Computed values

| Formula | Symmetry | Case | Functional | Remark | Result |
|---|---|---|---|---|---|
| vanadium iron germanide V4FeGe3 | No. 15 | Co_Fe, 1 of 4 replaced | r2SCAN meta-GGA | - | electronic density of states near the Fermi level (within about 0.4 eV) 0.715 states/eV per atom; max. atomic spin moment ms 2.774 μB |
| vanadium palladium arsenide VPd5As | No. 123 | - | MGGAC | - | electronic density of states near the Fermi level (within about 0.4 eV) 0.425 states/eV per atom; spin polarization near the Fermi level 48.06 %; max. atomic spin moment ms 2.037 μB |
| LaNb2Ni9 | C2/m | neutral Nb vacancy, 36-atom cell | DFT (PBEsol) | - | electronic density of states near the Fermi level (within about 0.4 eV) 1.116 states/eV per atom |
| intermetallic TaCo3Al2 | No. 123 | - | r2SCAN meta-GGA | - | electronic density of states near the Fermi level (within about 0.4 eV) 0.499 states/eV per atom |
| intermetallic Hf5TaRu6 | No. 71 | - | r2SCAN+SOC | - | electronic density of states near the Fermi level (within about 0.4 eV) 0.427 states/eV per atom |
| intermetallic FePd2Cu | No. 123 | neutral V_Pd, 32-site supercell | HISS | - | electronic density of states near the Fermi level (within about 0.4 eV) 0.240 states/eV per atom; spin polarization near the Fermi level -27.35 %; net spin magnetization integrated over the cell 30.29 μB; max. atomic spin moment ms 3.533 μB |
| molybdenum chromium ruthenium nitride Mo2CrRuN4 | No. 164 | Cl_N (next to 3 Mo and 3 Ru), 1 of 16 replaced | DFT (PBEsol) | - | electronic density of states near the Fermi level (within about 0.4 eV) 0.629 states/eV per atom; spin polarization near the Fermi level -0.39 %; net spin magnetization integrated over the cell 0.364 μB; max. atomic spin moment ms 1.309 μB |
| RuRh2Ga3 | P4/mmm | neutral Ga vacancy (14-fold site), 24-atom cell | r2SCAN+rVV10 | - | electronic density of states near the Fermi level (within about 0.4 eV) 0.471 states/eV per atom |
| NbSn2Te4Se2 | No. 12 | - | r2SCAN+D3(BJ) | - | electronic density of states near the Fermi level (within about 0.4 eV) 0.401 states/eV per atom |
| vanadium tungsten boride V2WB6 | No. 191 | neutral Vac_B, 27-site supercell | DFT (PBEsol) | - | electronic density of states near the Fermi level (within about 0.4 eV) 0.388 states/eV per atom |
| calcium palladium silicide CaPdSi | No. 14 | In_Pd, 1 of 8 replaced | DFT (PBEsol) | - | electronic density of states near the Fermi level (within about 0.4 eV) 0.389 states/eV per atom |
| palladium nickel germanide PdNi7Ge4 | No. 6 | - | SOGGA | - | electronic density of states near the Fermi level (within about 0.4 eV) 0.466 states/eV per atom |
| intermetallic Ti2NbSn | No. 123 | - | rev-vdW-DF2 | - | electronic density of states near the Fermi level (within about 0.4 eV) 0.895 states/eV per atom |
| vanadium boride VB3 | No. 12 | Ga_B (4-fold site), 1 of 18 replaced | DFT (PBEsol) | - | electronic density of states near the Fermi level (within about 0.4 eV) 0.206 states/eV per atom |
| intermetallic SrMg8Zn4 | No. 12 | neutral V_Mg (12-fold site), 26-site supercell | r2SCAN meta-GGA | - | electronic density of states near the Fermi level (within about 0.4 eV) 0.382 states/eV per atom |
| CaMgIn | I4/mmm | neutral H interstitial, 30-atom cell | r2SCAN meta-GGA | - | electronic density of states near the Fermi level (within about 0.4 eV) 0.580 states/eV per atom |
| In8N3As5 | No. 119 | Si_As (site 1 of 2), 1 of 10 replaced | r2SCAN meta-GGA | - | electronic density of states near the Fermi level (within about 0.4 eV) 0.199 states/eV per atom |
| hafnium copper silicide Hf3Cu4Si4 | No. 12 | - | r2SCAN+D3(BJ)+SOC | - | electronic density of states near the Fermi level (within about 0.4 eV) 0.370 states/eV per atom |
| zirconium ditelluride | No. 12 | Bi_Te, 1 of 24 replaced | r2SCAN+SOC | - | electronic density of states near the Fermi level (within about 0.4 eV) 0.295 states/eV per atom |
| intermetallic Ca3Mg8La | No. 160 | Mn_Mg (site 1 of 4), 1 of 32 replaced | r2SCAN meta-GGA | - | electronic density of states near the Fermi level (within about 0.4 eV) 0.682 states/eV per atom; spin polarization near the Fermi level -2.46 %; net spin magnetization integrated over the cell 4.1 μB; max. atomic spin moment ms 4.204 μB |
| Au8In3 | C2/m | neutral H interstitial, 33-atom cell | TM | - | electronic density of states near the Fermi level (within about 0.4 eV) 0.283 states/eV per atom |
| calcium nickel zinc phosphide Ca2Ni4ZnP3 | No. 21 | S_P (5-fold site), 1 of 9 replaced | DFT (PBEsol) | - | electronic density of states near the Fermi level (within about 0.4 eV) 0.541 states/eV per atom |
| Ni9Ge2As | No. 123 | Bi_Ge, 1 of 8 replaced | optB88-vdW | doubtful: the average over energy may be far from the value at the Fermi level itself, and can even change the other way | electronic density of states near the Fermi level (within about 0.4 eV) 0.665 states/eV per atom |
| ordered Mg0.5Zn0.5TiPd2 | No. 166 | neutral V_Zn, 32-site supercell | HISS | - | electronic density of states near the Fermi level (within about 0.4 eV) 0.594 states/eV per atom |
| intermetallic Y7TaIr6Au2 | No. 139 | middle pair | HSE06 hybrid DFT | - | electronic density of states near the Fermi level (within about 0.4 eV) 0.470 states/eV per atom |
| tungsten aluminum carbide W5Al2C3 | No. 166 | Mo_W (site 3 of 3), 1 of 20 replaced | r2SCAN+rVV10 | doubtful: the cells may differ in a second way, such as a distortion that only some of them made, so their differences needn't come from the stated change | electronic density of states near the Fermi level (within about 0.4 eV) 0.567 states/eV per atom |
| intermetallic Y4PtAl3 | No. 25 | - | DFT (PBEsol) | - | electronic density of states near the Fermi level (within about 0.4 eV) 0.854 states/eV per atom |
| magnesium chromium sulfide Mg6CrS8 | No. 225 | neutral V_S (6-fold site), 30-site supercell | HSE06 hybrid DFT | - | electronic density of states near the Fermi level (within about 0.4 eV) 0.000 states/eV per atom; net spin magnetization integrated over the cell 6 μB; max. atomic spin moment ms 2.977 μB |
| Sc3RhGaAl2SnGe | No. 6 | - | N12 | - | electronic density of states near the Fermi level (within about 0.4 eV) 0.383 states/eV per atom |
| intermetallic TiMo5IrAg | No. 25 | Pt_Ag, 1 of 4 replaced | DFT (PBEsol) | - | electronic density of states near the Fermi level (within about 0.4 eV) 0.994 states/eV per atom |
| strontium indium phosphide Sr8In2P | No. 2 | - | HSE06 hybrid DFT | - | electronic density of states near the Fermi level (within about 0.4 eV) 0.658 states/eV per atom |
| HfTi2Fe3Ir3Ga3 | No. 44 | - | OFR2 | - | electronic density of states near the Fermi level (within about 0.4 eV) 0.328 states/eV per atom |